Task: estimate the DFT (r2SCAN) result for O-site N near the a-Al₂O₃/a-InGaZnO₄ interface (layer: amorphous Al₂O₃, distance from interface 2: 0.4 Å, bonded atoms: 2 Al + 2 In) (remark: one site in one model; a metastable level in HSE06; the glass itself may hold the carrier; includes a wider rearrangement of the stack; the same calculation in HSE06 missed its lab check).
Answer: Et − Ev (+2/+1), a-InGaZnO₄ 1.12 eV and Et − Ev (+1/0), a-InGaZnO₄ 0.97 eV

Task: estimate the DFT (r2SCAN) result for Si-site Ga near the a-SiO₂/a-InGaZnO₄ interface (interface 2, depth 5.7 Å into a-SiO₂, 4 oxygen neighbors) (remark: one site in one model; a metastable level in HSE06; the same calculation in HSE06 missed its lab check).
Answer: Et − Ev (0/-1), a-InGaZnO₄ 0.22 eV